First-principles data

LAK gives AuAlS2 (gold aluminum sulfide) in No. 166 (remark: doubtful: it includes the strain energy of another functional's geometry) an enthalpy of formation of -0.93 eV atom⁻¹.
AM05+SOC gives BaRhCl6 (barium rhodium chloride) in No. 166 a density of states N(E) averaged over approximately EF ± 0.2 eV of 0.800 states/eV per atom, a maximum site-projected spin moment of 0.098 μB and a maximum on-site orbital magnetic moment (absolute value) of 0.031 μB.
PET-MAD-S 1.6 (machine-learned potential) predicts that B5P2As2Sb in R3m has a lowest zone-center optical phonon frequency (negative if imaginary) of 85.54 cm^-1, a directionally averaged lattice thermal conductivity κL at 300 K of 188.8 W/m·K, a basal-plane (⊥ c) lattice thermal conductivity at T = 300 K of 244.9 W/m·K, a c-axis phonon thermal conductivity κph at T = 300 K of 76.62 W/m·K and an average lattice thermal conductivity of the isotopically pure crystal at 300 K of 209.5 W/m·K.
LDA predicts that B2AsP in No. 115 has a calculated VBM–CBM gap of 1.09 eV.